DFT results

We ran PBE on a (11-20)-oriented surface of AlHf (space group P-6m2) (slab thickness = 9.2 Å) and found that its avg. NN distance rNN is 2.852 angstrom, its distance between the top and bottom atomic planes of the slab is 7.546 angstrom and its closest atom–atom distance is 2.794 angstrom.

When Ca_Ba in Pt2BaS3 (space group P4_12_12) (1 of 4 replaced) is calculated with PBE, the unit-cell edge length a is 6.883 angstrom, the c lattice constant is 12.26 angstrom, the mean distance between the dopant and its 8 nearest neighbours is 3.470 angstrom and the relative change in mean atomic volume is -1.134 %.

We ran revPBE on Sn3Ge3N8 (space group P-6) (remark: doubtful) and found that its orientationally averaged effective hole mass (harmonic average) is 2.284 m₀.

When V_Ga^{×} in Al3GaN4 (space group P-43m) (32 atoms per supercell, pure elements as reference) is calculated with PBEsol, the E_form is 7.65 eV.

We ran PBEsol on SnCo2Au (space group P-6m2) and found that its density of states within about 0.4 eV of the Fermi energy is 1.124 states/eV per atom, its spin polarization near EF is -57.86 % and its max. atomic spin moment ms is 1.214 μB.

We ran PBEsol on Sn5Si3Ge2 (space group R3m) and found that its average volume per atom is 27.6 Å³/atom.

We ran SevenNet-l3i5 (machine-learned potential) on GaAl2La3O9 (space group P-3m1) and found that its B0 is 189 GPa.

When the (100) surface of Hf2Ta3 (space group C2/m) (13.8 Å film) is calculated with LDA, the specific surface energy is 2.13 J m⁻².